Computed values

formula	space group	method	result
LuInO3	P63cm	DFT-r2SCAN	mean atoms-in-molecules (AIM) basin volume for Lu 12.0 Å3; mean atoms-in-molecules (AIM) basin volume for In 13.3 Å3; mean atoms-in-molecules (AIM) basin volume for O 14.1 Å3
As3CaRh4Sr2	P-4m2	DFT-r2SCAN	mean atoms-in-molecules (AIM) basin volume for Sr 17.6 Å3; mean atoms-in-molecules (AIM) basin volume for Ca 12.4 Å3; mean atoms-in-molecules (AIM) basin volume for Rh 21.3 Å3; mean atoms-in-molecules (AIM) basin volume for As 20.9 Å3
Sr3CaMn2O5S2	I-4m2	DFT-r2SCAN	mean atoms-in-molecules (AIM) basin volume for Sr 16.6 Å3; mean atoms-in-molecules (AIM) basin volume for Ca 15.2 Å3; mean atoms-in-molecules (AIM) basin volume for Mn 8.6 Å3; mean atoms-in-molecules (AIM) basin volume for O 12.7 Å3; mean atoms-in-molecules (AIM) basin volume for S 34.7 Å3
C8H14ClNO	P2_1	r2SCAN+rVV10	mean atoms-in-molecules (AIM) basin volume for C 10.4 Å3; mean atoms-in-molecules (AIM) basin volume for H 5.1 Å3; mean atoms-in-molecules (AIM) basin volume for O 19.9 Å3; mean atoms-in-molecules (AIM) basin volume for N 13.8 Å3; mean atoms-in-molecules (AIM) basin volume for Cl 34.3 Å3
CaCuF5	C2/c	DFT-r2SCAN	mean atoms-in-molecules (AIM) basin volume for Ca 11.6 Å3; mean atoms-in-molecules (AIM) basin volume for Cu 7.0 Å3; mean atoms-in-molecules (AIM) basin volume for F 15.4 Å3
La6Rh3Sn	P2_1/m	DFT-r2SCAN	mean atoms-in-molecules (AIM) basin volume for La 26.8 Å3; mean atoms-in-molecules (AIM) basin volume for Rh 33.4 Å3; mean atoms-in-molecules (AIM) basin volume for Sn 42.8 Å3
Ti6BSe2	P-62m	DFT-r2SCAN	mean atoms-in-molecules (AIM) basin volume for Ti 12.0 Å3; mean atoms-in-molecules (AIM) basin volume for B 15.7 Å3; mean atoms-in-molecules (AIM) basin volume for Se 22.4 Å3
AlInSc6	P4/mmm	DFT-r2SCAN	mean atoms-in-molecules (AIM) basin volume for Sc 16.3 Å3; mean atoms-in-molecules (AIM) basin volume for In 39.9 Å3; mean atoms-in-molecules (AIM) basin volume for Al 37.3 Å3
Al3B4EuO12	C2	DFT-r2SCAN	mean atoms-in-molecules (AIM) basin volume for Eu 14.6 Å3; mean atoms-in-molecules (AIM) basin volume for Al 3.2 Å3; mean atoms-in-molecules (AIM) basin volume for B 1.4 Å3; mean atoms-in-molecules (AIM) basin volume for O 12.7 Å3
Hf2Mn4Al3C3	C2/c	DFT-r2SCAN	mean atoms-in-molecules (AIM) basin volume for Hf 13.4 Å3; mean atoms-in-molecules (AIM) basin volume for Mn 11.8 Å3; mean atoms-in-molecules (AIM) basin volume for Al 14.7 Å3; mean atoms-in-molecules (AIM) basin volume for C 10.6 Å3
PbS4Tl2Zr	C2/c	r2SCAN+rVV10	mean atoms-in-molecules (AIM) basin volume for Tl 28.8 Å3; mean atoms-in-molecules (AIM) basin volume for Pb 23.8 Å3; mean atoms-in-molecules (AIM) basin volume for Zr 12.8 Å3; mean atoms-in-molecules (AIM) basin volume for S 27.2 Å3
GeMgRh	I4/mmm	DFT-r2SCAN	mean atoms-in-molecules (AIM) basin volume for Mg 6.2 Å3; mean atoms-in-molecules (AIM) basin volume for Rh 19.6 Å3; mean atoms-in-molecules (AIM) basin volume for Ge 25.1 Å3